Simulation summary

Calculations on MgO6Si2Zn (Cm) (+2% strain along the [010] axis, no transverse cell relaxation) with PBEsol yield an energy relative to the unstrained cell of 4.024 meV/atom and a uniaxial stress, positive in tension of 6.651 GPa. Calculations on rutile TiO2 (P42/mnm) (+2% uniaxial strain along [100]) with PBEsol yield an energy relative to the unstrained cell of 1.645 meV/atom and a uniaxial stress, positive in tension of 2.796 GPa. With rigid-ion Morse (force field), we obtain for Ca2SnO4 (calcium orthostannate) (Pbam) (+2.4% [100]/[010] shear strain) an energy relative to the unstrained cell of 1.823 meV/atom and a shear stress of 1.846 GPa. Calculations on WZ indium(III) phosphide (+2% strain along the [0001] axis, no transverse cell relaxation) with PET-MAD-S 1.6 (machine-learned potential) yield an energy relative to the unstrained cell of 4.000 meV/atom and a uniaxial stress, positive in tension of 2.487 GPa. Calculations on CaH2O2 (P-3m1) (+4.5% biaxial strain in the (0001) plane) with r2SCAN+D4 yield an energy relative to the unstrained cell of 16.29 meV/atom and a mean in-plane stress, positive in tension of 5.571 GPa. Calculations on SiC (silicon carbide) (P63mc) (ε_biax = -1% in the (0001) plane) with PET-OMat-S (machine-learned potential) yield an energy relative to the unstrained cell of 3.868 meV/atom and a mean in-plane stress, positive in tension of -6.035 GPa. Calculations on Mg2OS (P4/mmm) (ε_biax = -0.5% in the (001) plane) with BLYP yield an energy relative to the unstrained cell of 0.280 meV/atom and a mean in-plane stress, positive in tension of -0.978 GPa. Calculations on AlGaN2 (P3m1) (ε_biax = +0.5% in the (0001) plane) with PBEsol yield an energy relative to the unstrained cell of 0.746 meV/atom and a mean in-plane stress, positive in tension of 2.168 GPa.